DFT results

crystal, system, method, remark, Bader effective charge of palladium in the ground state [e], Bader charge of Pd with the core hole (hole charge included) [e]
clean Pd(111), "surface Pd atom (bonded to H and 9 Pd, and to Si of the adsorbate; 0.1 Å above the adsorbate-free surface's top heavy atom) beside reacted SiH2Cl2 (split into Cl2Si (on Pd) and 2 × H (on Pd)), adsorbed at an areal density of 0.95/nm²", r2SCAN on r2SCAN+rVV10 geometries, other products may be lower, -0.30, -0.02